According to the study of doping limits (r²SCAN+rVV10, against HSE06's band edges), PtSr2O3 (Imm2, No. 44) has a p-type doping limit relative to the valence band maximum of -1.49 eV and an n-type dopability limit below the conduction-band minimum (CBM) of 0.95 eV.